Task: estimate the DFT-r2SCAN result for S diffusion along the Σ5 (001) twist GB in fcc Rh (remark: this method missed its lab check).
Answer: energy of the substitutional S above the most stable state of S there 0.00 eV, energy of the pair of substitutional S and a vacancy on Rh sites above the most stable state of S there 0.73 eV and energy of the S interstitial or interstitialcy above the most stable state of S there 0.16 eV